Calculated properties

DD-RSH-CAM run on In₃AlAs₄ (space group No. 215), Ag substituting for In (Ag_In), alloy with an ordered atomic arrangement finished: highest stable charge = 0.00 e, lowest stable charge = -2 e
HSE run on ScAl₇N₈ (space group No. 8), Er substituting for Sc (Er_Sc), alloy with an ordered atomic arrangement finished: highest stable charge = 1 e, lowest stable charge = 0.00 e
r²SCAN+rVV10 with HSE06 band edges run on monoclinic As2Se3 (space group P21/c), interstitial Ni (remark: a lower state may be missing; a further charge may be stable) finished: highest stable charge = 2 e
r²SCAN with HSE06 band edges run on ferroelectric lithium metatantalate, Co substituting for Ta (Co_Ta) (remark: a further charge may be stable; this method missed its lab check) finished: highest stable charge = 4 e, lowest stable charge = -3 e